Calculated properties

Formula, Space group, Case, Method, Result
MnCuGe, "F-43m, no. 216", "double counting: fixed, kelvin: 600", PBEsol+DMFT at 600 K with a fixed double counting, "magnetic ions' share of the states at the poorer edge of the gap by DMFT, taken as 0 if there is no gap or a wide band sets it 0.0 %"
Nb2CrB6, "P6/mmm, no. 191", "double counting: fixed, kelvin: 600", PBEsol+DMFT at 600 K with a fixed double counting, "magnetic ions' share of the states at the poorer edge of the gap by DMFT, taken as 0 if there is no gap or a wide band sets it 0.0 %"
Li2FeN2, "Ibam, no. 72", "double counting: following, kelvin: 600", PBEsol+DMFT at 600 K, "magnetic ions' share of the states at the poorer edge of the gap by DMFT, taken as 0 if there is no gap or a wide band sets it 0.0 %; mean lasting moment of the Fe atoms by DMFT 1.2 μB"
bornhardtite (Co3Se4), -, "double counting: fixed, kelvin: 600", PBEsol+DMFT at 600 K with a fixed double counting, "magnetic ions' share of the states at the poorer edge of the gap by DMFT, taken as 0 if there is no gap or a wide band sets it 0.0 %"